Calculated properties

Within r²SCAN + Boltzmann transport, pristine Zr-terminated (101) surface of CuAl2-type Zr2Si (cut leaving the top layer 0.38 Å over a (Si) layer, smallest surface repeat unit) (remark: this method missed its lab check on pure metals) is found to have a complement of the specularity parameter, 1 - p (0 for specular scattering) of 0.673, a (ρ_film − ρ0)·t/2 for a thick film with two identical surfaces, averaged over current directions of 36.74 μΩ cm nm, a resistivity increase due to surface scattering times film thickness, per surface, for thick films carrying current along [010] of 27.23 μΩ cm nm, a resistivity increase due to surface scattering times film thickness, per surface, for thick films carrying current along [10-1] of 46.63 μΩ cm nm, a surface diffuseness 1 − p of the unrelaxed structure (0 = fully specular) of 0.689 and a surface-scattering contribution to the resistivity–thickness product per surface, thick-film limit, for fully diffuse scattering (p = 0) of 54.57 μΩ cm nm.
Within LAK + Boltzmann transport, a (100)-oriented bcc Mo surface annealed after dosing with 8.2 H atoms per nm² at random positions (mean over 2 configurations, 159 Å² surface unit cell) (remark: the same calculation in r2SCAN missed its lab check; the bare face reconstructs in this cell) is found to have a complement of the specularity parameter, 1 - p (0 for specular scattering) of 0.894 and a (ρ − ρ_bulk)·d per surface of a thick film of 12.03 μΩ cm nm.
fcc Cu(110) with 7.4 N atoms per nm², deposited at random and annealed (mean of 2 samples, 108 Å² surface cell) was studied in LAK + Boltzmann transport (remark: the same calculation in r2SCAN missed its lab check), where its complement of the specularity parameter, 1 - p (0 for specular scattering) equals 0.848, its (ρ_film − ρ0)·t/2 for a thick film with two identical surfaces, averaged over current directions equals 11.18 μΩ cm nm, its resistivity increase due to surface scattering times film thickness, per surface, for thick films carrying current along [1-10] equals 11.98 μΩ cm nm and its resistivity increase due to surface scattering times film thickness, per surface, for thick films carrying current along [001] equals 10.38 μΩ cm nm.
a (110)-oriented bcc W surface annealed after dosing with 7.9 C atoms per nm² at random positions (mean over 2 configurations, 114 Å² surface unit cell) was studied in PBEsol + SOC + Boltzmann transport (remark: the same calculation in r2SCAN missed its lab check), where its complement of the specularity parameter, 1 - p (0 for specular scattering) equals 0.731, its (ρ_film − ρ0)·t/2 for a thick film with two identical surfaces, averaged over current directions equals 11.53 μΩ cm nm, its resistivity increase due to surface scattering times film thickness, per surface, for thick films carrying current along [001] equals 13.41 μΩ cm nm and its resistivity increase due to surface scattering times film thickness, per surface, for thick films carrying current along [1-10] equals 9.65 μΩ cm nm.
Within PBEsol + Boltzmann transport, fcc Cu(111) capped with a thin melt-quenched SiC layer (overlayer of 43 atoms/nm², configurational average (n = 2), 89 Å² surface supercell) (remark: the same calculation in r2SCAN missed its lab check; a learned potential made the layer) is found to have a complement of the specularity parameter, 1 - p (0 for specular scattering) of 1.057 and a (ρ − ρ_bulk)·d per surface of a thick film of 12.21 μΩ cm nm.
Within LAK + Boltzmann transport, pristine Ca-terminated (010) surface of CrB-type CaSi (cut leaving the top layer 0.75 Å over a (Si) layer, smallest surface repeat unit) (remark: the same calculation in r2SCAN missed its lab check on pure metals) is found to have a complement of the specularity parameter, 1 - p (0 for specular scattering) of 0.030, a (ρ_film − ρ0)·t/2 for a thick film with two identical surfaces, averaged over current directions of 1.08 μΩ cm nm, a resistivity increase due to surface scattering times film thickness, per surface, for thick films carrying current along [001] of 1.04 μΩ cm nm, a resistivity increase due to surface scattering times film thickness, per surface, for thick films carrying current along [100] of 1.12 μΩ cm nm, a surface diffuseness 1 − p of the unrelaxed structure (0 = fully specular) of 0.030 and a surface-scattering contribution to the resistivity–thickness product per surface, thick-film limit, for fully diffuse scattering (p = 0) of 35.92 μΩ cm nm.
Within r²SCAN + Boltzmann transport, MnP-type RhSi(010) with one adsorbed O atom per cell (142 Å² surface cell) (remark: this method missed its lab check on pure metals) is found to have a complement of the specularity parameter, 1 - p (0 for specular scattering) of 0.859, a (ρ_film − ρ0)·t/2 for a thick film with two identical surfaces, averaged over current directions of 171.06 μΩ cm nm, a resistivity increase due to surface scattering times film thickness, per surface, for thick films carrying current along [100] of 297.28 μΩ cm nm, a resistivity increase due to surface scattering times film thickness, per surface, for thick films carrying current along [001] of 45.99 μΩ cm nm, a diffuse scattering cross section per defect of 18.1 Å² and a Δ(ρt) relative to the clean surface, per defect per nm² of 36.01 μΩ cm nm.
Within PBEsol + Boltzmann transport, Al-terminated CsCl-type NiAl(100) roughened by a compact island of about half a monolayer of its own atoms (131 Å² surface cell) (remark: the same calculation in r2SCAN missed its lab check on pure metals) is found to have a complement of the specularity parameter, 1 - p (0 for specular scattering) of 0.826 and a (ρ − ρ_bulk)·d per surface of a thick film of 9.47 μΩ cm nm.
Within PBEsol + Boltzmann transport, C54 TiSi2(001) roughened by 0.75 monolayer of its own atoms on random lattice sites (mean of 2 samples, 157 Å² surface cell, with a the shortest axis and c the longest) (remark: the same calculation in r2SCAN missed its lab check on pure metals; the bare face reconstructs in this cell) is found to have a complement of the specularity parameter, 1 - p (0 for specular scattering) of 0.802, a (ρ_film − ρ0)·t/2 for a thick film with two identical surfaces, averaged over current directions of 13.24 μΩ cm nm, a resistivity increase due to surface scattering times film thickness, per surface, for thick films carrying current along [100] of 15.11 μΩ cm nm and a resistivity increase due to surface scattering times film thickness, per surface, for thick films carrying current along [010] of 11.35 μΩ cm nm.
Within PBEsol + SOC + Boltzmann transport, fcc Ir(111) capped with a thin melt-quenched SiO2 layer (overlayer of 38 atoms/nm², configurational average (n = 2), 102 Å² surface supercell) (remark: the same calculation in r2SCAN missed its lab check; a learned potential made the layer) is found to have a complement of the specularity parameter, 1 - p (0 for specular scattering) of 0.815 and a (ρ − ρ_bulk)·d per surface of a thick film of 5.08 μΩ cm nm.
Within r²SCAN + Boltzmann transport, bcc Mo(211) under a thin melt-quenched SiO2 layer deposited with about 4 extra O atoms per nm² (overlayer of 43 atoms/nm², configurational average (n = 2), 146 Å² surface supercell) (remark: this method missed its lab check; a learned potential made the layer) is found to have a complement of the specularity parameter, 1 - p (0 for specular scattering) of 0.733, a (ρ_film − ρ0)·t/2 for a thick film with two identical surfaces, averaged over current directions of 8.41 μΩ cm nm, a resistivity increase due to surface scattering times film thickness, per surface, for thick films carrying current along [1-1-1] of 7.42 μΩ cm nm and a resistivity increase due to surface scattering times film thickness, per surface, for thick films carrying current along [01-1] of 9.39 μΩ cm nm.
Within PBEsol + Boltzmann transport, fcc rhodium (100) surface with one adsorbed hydrogen atom per cell (surface cell area 116 Å²) (remark: the same calculation in r2SCAN missed its lab check) is found to have a complement of the specularity parameter, 1 - p (0 for specular scattering) of 0.422, a (ρ − ρ_bulk)·d per surface of a thick film of 2.83 μΩ cm nm, a diffuse scattering cross section per defect of 4.8 Å² and a Δ(ρt) relative to the clean surface, per defect per nm² of 0.32 μΩ cm nm.
face-centred cubic iridium with a clean, flat (311) surface ((1×1) surface cell) was studied in PBEsol + Boltzmann transport (remark: the same calculation in r2SCAN missed its lab check), where its complement of the specularity parameter, 1 - p (0 for specular scattering) equals 0.710, its (ρ_film − ρ0)·t/2 for a thick film with two identical surfaces, averaged over current directions equals 5.11 μΩ cm nm, its resistivity increase due to surface scattering times film thickness, per surface, for thick films carrying current along [01-1] equals 3.58 μΩ cm nm, its resistivity increase due to surface scattering times film thickness, per surface, for thick films carrying current along [2-3-3] equals 6.64 μΩ cm nm, its surface diffuseness 1 − p of the unrelaxed structure (0 = fully specular) equals 0.712 and its surface-scattering contribution to the resistivity–thickness product per surface, thick-film limit, for fully diffuse scattering (p = 0) equals 7.20 μΩ cm nm.
Within r²SCAN + Boltzmann transport, D022 Al3Ti(112) with a flat, clean surface ((1×1) surface cell) (remark: this method missed its lab check on pure metals) is found to have a complement of the specularity parameter, 1 - p (0 for specular scattering) of 0.671, a (ρ_film − ρ0)·t/2 for a thick film with two identical surfaces, averaged over current directions of 16.94 μΩ cm nm, a resistivity increase due to surface scattering times film thickness, per surface, for thick films carrying current along [11-1] of 17.68 μΩ cm nm, a resistivity increase due to surface scattering times film thickness, per surface, for thick films carrying current along [1-10] of 16.15 μΩ cm nm, a surface diffuseness 1 − p of the unrelaxed structure (0 = fully specular) of 0.655 and a surface-scattering contribution to the resistivity–thickness product per surface, thick-film limit, for fully diffuse scattering (p = 0) of 25.25 μΩ cm nm.
pristine Si-terminated (001) surface of MnP-type PtSi (cut leaving the top layer 0.66 Å over a (Pt) layer, smallest surface repeat unit) was studied in PBEsol + SOC + Boltzmann transport (remark: the same calculation in r2SCAN missed its lab check on pure metals), where its complement of the specularity parameter, 1 - p (0 for specular scattering) equals 0.084, its (ρ_film − ρ0)·t/2 for a thick film with two identical surfaces, averaged over current directions equals 2.20 μΩ cm nm, its resistivity increase due to surface scattering times film thickness, per surface, for thick films carrying current along [010] equals 4.01 μΩ cm nm, its resistivity increase due to surface scattering times film thickness, per surface, for thick films carrying current along [100] equals 0.43 μΩ cm nm, its surface diffuseness 1 − p of the unrelaxed structure (0 = fully specular) equals 0.080 and its surface-scattering contribution to the resistivity–thickness product per surface, thick-film limit, for fully diffuse scattering (p = 0) equals 26.37 μΩ cm nm.
melt-quenched TiN thin film on MnP-type RhSi(010) (overlayer of 44 atoms/nm², configurational average (n = 2), 142 Å² surface supercell) was studied in PBEsol + Boltzmann transport (remark: the same calculation in r2SCAN missed its lab check on pure metals; a learned potential made the layer; so thin a layer can crystallize, which makes the result depend on the cell), where its complement of the specularity parameter, 1 - p (0 for specular scattering) equals 0.855, its (ρ_film − ρ0)·t/2 for a thick film with two identical surfaces, averaged over current directions equals 163.78 μΩ cm nm, its resistivity increase due to surface scattering times film thickness, per surface, for thick films carrying current along [100] equals 288.69 μΩ cm nm and its resistivity increase due to surface scattering times film thickness, per surface, for thick films carrying current along [001] equals 38.99 μΩ cm nm.
Al-terminated θ-CuAl2(100) with 7.8 O atoms per nm², deposited at random and annealed (sample mean, N = 2, first interlayer spacing as cut 1.09 Å to the next (Al) layer, 115 Å² per surface cell) was studied in r²SCAN + Boltzmann transport (remark: this method missed its lab check on pure metals; the bare face reconstructs in this cell), where its complement of the specularity parameter, 1 - p (0 for specular scattering) equals 0.807, its (ρ_film − ρ0)·t/2 for a thick film with two identical surfaces, averaged over current directions equals 11.76 μΩ cm nm, its resistivity increase due to surface scattering times film thickness, per surface, for thick films carrying current along [001] equals 10.44 μΩ cm nm and its resistivity increase due to surface scattering times film thickness, per surface, for thick films carrying current along [010] equals 13.09 μΩ cm nm.
Within PBEsol + Boltzmann transport, bcc Mo(100) under a thin melt-quenched TaN layer (layer of 44 atoms per nm², mean of 2 samples, 159 Å² surface cell) (remark: the same calculation in r2SCAN missed its lab check; a learned potential made the layer; the bare face reconstructs in this cell) is found to have a complement of the specularity parameter, 1 - p (0 for specular scattering) of 0.702 and a (ρ − ρ_bulk)·d per surface of a thick film of 8.60 μΩ cm nm.
fcc Cu(100) capped with a thin melt-quenched Al2O3 layer (overlayer of 49 atoms/nm², configurational average (n = 2), 102 Å² surface supercell) was studied in PBEsol + Boltzmann transport (remark: the same calculation in r2SCAN missed its lab check; a learned potential made the layer), where its complement of the specularity parameter, 1 - p (0 for specular scattering) equals 0.489 and its (ρ − ρ_bulk)·d per surface of a thick film equals 5.61 μΩ cm nm.
Within LAK + Boltzmann transport, hexagonal close-packed Ru(11-20) with randomly deposited, annealed N at an areal density of 7.5 atoms/nm² (mean over 2 configurations, 80 Å² surface unit cell) (remark: the same calculation in r2SCAN missed its lab check) is found to have a complement of the specularity parameter, 1 - p (0 for specular scattering) of 0.805, a (ρ_film − ρ0)·t/2 for a thick film with two identical surfaces, averaged over current directions of 6.18 μΩ cm nm, a resistivity increase due to surface scattering times film thickness, per surface, for thick films carrying current along [0001] of 3.47 μΩ cm nm and a resistivity increase due to surface scattering times film thickness, per surface, for thick films carrying current along [1-100] of 8.89 μΩ cm nm.
CsCl-type IrAl(110) with an ordered adlayer of one O atom per primitive surface cell ((1×1) surface cell) was studied in PBEsol + SOC + Boltzmann transport (remark: the same calculation in r2SCAN missed its lab check on pure metals; the layer's order was imposed; the layer has no moiré or disorder to scatter from), where its complement of the specularity parameter, 1 - p (0 for specular scattering) equals 0.278, its (ρ_film − ρ0)·t/2 for a thick film with two identical surfaces, averaged over current directions equals 12.08 μΩ cm nm, its resistivity increase due to surface scattering times film thickness, per surface, for thick films carrying current along [001] equals 1.18 μΩ cm nm and its resistivity increase due to surface scattering times film thickness, per surface, for thick films carrying current along [1-10] equals 23.40 μΩ cm nm.
Within r²SCAN + Boltzmann transport, D022 Al3Hf(112) under a thin melt-quenched SiO2 layer (overlayer of 39 atoms/nm², configurational average (n = 2), 116 Å² surface supercell) (remark: this method missed its lab check on pure metals; a learned potential made the layer) is found to have a complement of the specularity parameter, 1 - p (0 for specular scattering) of 0.894, a (ρ_film − ρ0)·t/2 for a thick film with two identical surfaces, averaged over current directions of 23.68 μΩ cm nm, a resistivity increase due to surface scattering times film thickness, per surface, for thick films carrying current along [11-1] of 27.92 μΩ cm nm and a resistivity increase due to surface scattering times film thickness, per surface, for thick films carrying current along [1-10] of 19.43 μΩ cm nm.
Within PBEsol + Boltzmann transport, Al-terminated C2/m CuAl(001) with a flat, clean surface (cut with its top layer 0.22 Å above the next (Al) layer, termination variant 1, primitive surface cell, cell with β = 125°) (remark: the same calculation in r2SCAN missed its lab check on pure metals; the bare face reconstructs in a wider cell) is found to have a complement of the specularity parameter, 1 - p (0 for specular scattering) of 0.464, a (ρ_film − ρ0)·t/2 for a thick film with two identical surfaces, averaged over current directions of 10.76 μΩ cm nm, a resistivity increase due to surface scattering times film thickness, per surface, for thick films carrying current along [010] of 5.38 μΩ cm nm, a resistivity increase due to surface scattering times film thickness, per surface, for thick films carrying current along [100] of 16.05 μΩ cm nm, a surface diffuseness 1 − p of the unrelaxed structure (0 = fully specular) of 0.455 and a surface-scattering contribution to the resistivity–thickness product per surface, thick-film limit, for fully diffuse scattering (p = 0) of 23.19 μΩ cm nm.
Within r²SCAN + Boltzmann transport, MnP-type NiSi with a smooth, uncontaminated (010) surface (surface cell area 114 Å²) (remark: this method missed its lab check on pure metals) is found to have a complement of the specularity parameter, 1 - p (0 for specular scattering) of 0.393, a (ρ_film − ρ0)·t/2 for a thick film with two identical surfaces, averaged over current directions of 8.53 μΩ cm nm, a resistivity increase due to surface scattering times film thickness, per surface, for thick films carrying current along [100] of 5.07 μΩ cm nm, a resistivity increase due to surface scattering times film thickness, per surface, for thick films carrying current along [001] of 11.98 μΩ cm nm, a surface diffuseness 1 − p of the unrelaxed structure (0 = fully specular) of 0.332 and a surface-scattering contribution to the resistivity–thickness product per surface, thick-film limit, for fully diffuse scattering (p = 0) of 21.69 μΩ cm nm.